Simulation summary

At the r2SCAN level, the (11-20) hexagonal Nb4ZnSnC2 surface (P-6m2) (6.3-Å-thick slab) shows a mean distance to the nearest neighbour of 2.249 Å, a distance between the film's outermost nuclei of 5.451 Å and a shortest distance between two atoms of 2.058 Å.
At the PBEsol level, a (11-20) surface slab of PdTe (ca. 10 Å thick, outermost palladium exchanged for iron) shows a theoretical band gap of 0.00 eV.
At the r2SCAN level, the (110) surface of NaAlSe2 (I-42d) (4.7 Å film) shows a surface energy of 0.25 J/m2.
At the PBEsol level, Pb substituting for Ag (14-fold site) in SrAg6Sn2 (P4/mmm) (1 in 24) shows a density of states within about 0.4 eV of the Fermi level of 0.304 states/eV per atom.
According to optB88-vdW, hexagonal ordered Ta0.125Nb0.875N (P-6m2) (remark: doubtful: it includes the strain energy of another functional's geometry) has an energy of formation of -1.35 eV/atom.
At the r2SCAN+D3(BJ) level, a neutral S vacancy (site 3 of 7) in MgCd2Zn4S7 (Cm) (28-atom cell) shows a theoretical widest gap near the Fermi level of 2.055 eV and a theoretical gap between filled and empty levels of 2.055 eV.
At the rVV10 level, Te_i[0] in monoclinic Cu2Te (C2/m) (24-atom host supercell, Cu-rich regime) shows a defect formation energy of 1.83 eV.
At the HSE06 level, monoclinic KGeF2Cl (P2_1/m) shows a theoretical widest gap near the Fermi level of 4.662 eV and a theoretical gap between filled and empty levels of 4.662 eV.